We ran r2SCAN meta-GGA on ZnSbAsO6 (P-31c) and found that its highest polar longitudinal frequency is 739 cm-1.
When CdIn2SiAs4 (I-42m) is calculated with r²SCAN and r²SCAN+rVV10, the highest polar longitudinal frequency is 385 cm-1.
When olivine-type cobalt(III) phosphate is calculated with r²SCAN+U and HSE06, the highest polar longitudinal frequency is 1225 cm-1.
When Ga7AlAs8 (F-43m) is calculated with r2SCAN meta-GGA, the highest polar longitudinal frequency is 366 cm-1.